Calculations on a Zn atom (bonded to 4 O at 1.94 to 2.01 Å) in amorphous multicomponent oxide with In, Ga and Zn cations in a mole ratio of 2:3:1 (defect-free, quenched sample 8) with LAK on r²SCAN geometries (remark: such values missed their lab check; a learned potential made the glass) yield a quadrupole coupling C_Q of ⁶⁷Zn of 15.4 MHz.

Calculations on the aqueous reaction Si(NH₂)₂F-NHSiH₃ + HF₂⁻ (Si–N scission, SiN_x cluster model) (6 further explicit waters, etchant at 1 mol/L, associative path) with PBE0-D3(BJ)/SMD//B3LYP-D4 (remark: this method missed its lab check) yield a Gibbs energy of the third intermediate relative to the separated reactants (adduct, 25 °C) of -37.7 kJ/mol, a Gibbs energy of the fourth transition state relative to the separated reactants (2 H transfers, 25 °C) of -8.2 kJ/mol, a Gibbs energy of the fourth intermediate relative to the separated reactants (adduct, 25 °C) of -14.2 kJ/mol and a Gibbs energy of the fifth transition state relative to the separated reactants (Si-N breaks, 25 °C) of 5.3 kJ/mol.

With r²SCAN+rVV10, we obtain for a single CH₄ molecule on a free-standing h-BN monolayer with a pore formed by removing one six-membered ring and passivating each of the 6 edge atoms with one H (at the transition state for passing through) a widening of the opening (mean in-plane move of the nearest H atoms away from the guest) of 0.06 Å and a widening of the opening (mean in-plane move of the nearest B atoms away from the guest) of 0.14 Å.

Calculations on a gain peak (mostly the umbrella of CH3 bonded to C) in the infrared difference spectrum (after less before, reacting groups only, field normal to the surface, 20 cm-1 line width) of the step SiH3(NiPr2) → SiH3* + NiPr2* on Ru(0001) with no preadsorbed species (1.0 nm² cell) with r²SCAN+rVV10 (remark: not checked against measurements; the product may have lower forms) yield an infrared intensity gained (per cell, as that of one line of the same height) of 6.4 km/mol.

With PBEsol, we obtain for a single adsorbed tantalum atom on (0001)-oriented titanium strained 3% in biaxial tension (remark: the same calculation in r2SCAN+rVV10 missed its lab check on metal adatoms; functionals disagree on its spin) an adsorption energy from the free atom (negative if bound) of -6.762 eV.

Calculations on the etch step (*O)SiF3 + HF(g) → *OH + SiF4(g) (HF breaking the last Si-O back bond; once the site has reacted with 3 HF) on bare α-quartz SiO2(0001), closed by siloxane bridges (1.44 nm² cell) with transition-state theory on HSE06-D3(BJ)//r²SCAN+rVV10 with a CCSD(T) cluster correction (remark: r2SCAN+rVV10 missed its lab check on barriers) yield a log10 of the rate of crossing the barrier in s⁻¹ (from the gas at 1 Torr, per free site, 25 °C) of -13.5, a log10 of the rate of crossing the barrier in s⁻¹ (from the gas at 1 Torr, per free site, 250 °C) of -6.8, a log10 of the rate of crossing the barrier in s⁻¹ (from the gas at 1 Torr, per free site, 600 °C) of -3.2 and a log10 of the rate constant of crossing the barrier in s⁻¹ (from the adsorbed state, 25 °C) of -6.0.

With LAK ΔSCF on r²SCAN geometries, we obtain for an O atom (neighbours Zn at 1.97 Å (which has 4 O), Ga at 2.02 Å (5 O), Zn at 2.10 Å (5 O), In at 2.16 Å (6 O)) in amorphous multicomponent oxide with In, Ga and Zn cations in a mole ratio of 1:3:6 (defect-free, quenched sample 5) (remark: not checked against measurements; a learned potential made the glass) a core-level O 1s binding-energy shift (relative to its element's mean in the defect-free film) of -0.49 eV.

With RPBE//r²SCAN+rVV10, we obtain for the etch step (*Si)SiF3 → *SiF + SiF2(g) (SiF2 leaving; once the site has reacted with 2 HF) on Si(110), with one H on each top Si atom (1.25 nm² cell) (remark: r2SCAN+rVV10 missed its lab check on barriers; a lower path may exist; may include the relief of strain in an etched pit) a reverse barrier (from the adsorbed products) of 1.69 eV.

Calculations on an F atom (in F4Mo; bonded to Mo) of reacted MoF6 (split into F4Mo (on Al and N) and 2 × F (on Al)) on clean AlN(101̄0) slab (coverage 1.08 per nm²) with HSE06 ΔSCF on r²SCAN+rVV10 geometries (remark: not checked against measurements; other products may be lower; less sure, as electrons probably drifted into a level that the hole pulls down) yield a core-level F 1s binding-energy shift (relative to F bonded to Mo in gaseous MoF6) of -3.51 eV.

With optB88-vdW//rev-vdW-DF2, we obtain for adsorbed I atom on F-precovered Ir(111), F precoverage 13.6 × 10¹⁴ cm⁻² (1.03 nm² cell) (remark: the same calculation in rev-vdW-DF2 missed its lab check on clean surfaces) an adsorption energy (negative if bound) of -2.77 eV and a change in adsorption energy from the clean surface (positive if weaker) of 0.25 eV.

Calculations on N(CH₃)₂/Ni₂Al₃(101̄1) adlayer system with Al termination (1.21 nm² cell) with rev-vdW-DF2 (remark: not checked against measurements; the surface itself rearranges; may be far too high, as forms that rebuild the surface were set aside) yield a mean formation energy per adsorbate (6.6 per nm², against CH4(g), NH3(g) and H2(g)) of 1.75 eV.

With r²SCAN+rVV10 with PBEsol's Born charges and ε∞, we obtain for perovskite CaTiO₃ with 1 Ga and 1 Ta both substituting for Ti per 8 formula units (lowest arrangement found, stress-free, space group P1, pseudocubic axes a ≤ b ≤ c, single domain at 0 K and fixed strain) (remark: this method missed its lab check; functionals disagree over twofold along one direction; the cell is polar, so this may be a frozen ferroelectric's response; r2SCAN+rVV10 overestimates undoped CaTiO3's permittivity) a mean static permittivity of 186, a static permittivity along a of 112, a static permittivity along b of 359 and a static permittivity along c of 88.5.

With HSE06 + transition-state theory with a kT/h prefactor, we obtain for a •Ge≡Si3 dangling-bond center close to the SiO₂/relaxed Si₀.₇₅Ge₀.₂₅(001) interface (0.5 Å into the Si0.75Ge0.25 from interface 2, total charge 0, reaction: Ge-H → bare Ge + H in a nearby bond) (remark: one path at one site in one model; more than one step, with one saddle converged; the products have a lower arrangement; this method missed its lab check) a log10 of the zero-point-corrected reverse rate per second (at 125 °C) of 9.6 and a log10 of the zero-point-corrected reverse rate per second (at 400 °C) of 11.2.

Calculations on the (Y_Hf + Ta_Hf) complex in monoclinic hafnia [P2₁/c] (charge +1, spin 1/2, about C1 symmetry, nucleus: Y with 7 O at 2.16 to 2.37 Å, part of the defect, 2.37 Å from the atom with the most spin) with DD-PBE0 on HSE06 geometries (remark: the isotropic part lacks core polarization) yield an isotropic ⁸⁹Y hyperfine coupling a of 2.44 MHz and an axial ⁸⁹Y hyperfine coupling b (A∥ = a + 2b) of -0.25 MHz.

With PBEsol ΔSCF on HSE06 geometries, we obtain for an O atom (bonded to 3 Al at 1.76 to 1.90 Å; 2.6 Å from the defect's centre; 3.0 Å into the amorphous Al2O3 from the interface) at interstitial H (charge -1; 3.1 Å into the amorphous Al2O3 from the interface) in a stack of amorphous ZrO₂ film on amorphous Al₂O₃ (remark: atoms' shifts narrowly missed their lab check; one small model of the interface; includes a wider rearrangement of the stack) a core-level O 1s binding-energy shift (relative to the same atom without the defect) of -0.63 eV, an initial-state part of the O 1s shift (relative to the same atom without the defect) of -0.62 eV and a final-state (screening) part of the O 1s shift (relative to the same atom without the defect) of -0.01 eV.

With r²SCAN + one-dimensional multiphonon theory with HSE06 coupling, we obtain for N on O's site in HfZrO4 [Pc] (on the O site with 2 Hf + 1 Zr neighbours at a mean 2.11 Å, net spin 1 μB at charge +2 and 0 μB at charge +1, in a metastable form at charge +1) (remark: the host also self-traps holes; from an extrapolated curve; such values missed their lab check badly, and real capture can be far faster) a direct multiphonon capture cross-section at 300 K (hole capture at charge +1) of 4.2e-17 cm².